{"compound": "Ba2Cu3O4Br2", "space_group": "Fmmm", "system": "gallium atom occupying a copper lattice site (site 1 of 2), 1-in-9 replacement", "method": "vdW-DF-C09", "remark": "doubtful: it includes the strain energy of another functional's geometry", "substitution energy E_sub [eV]": -2.50}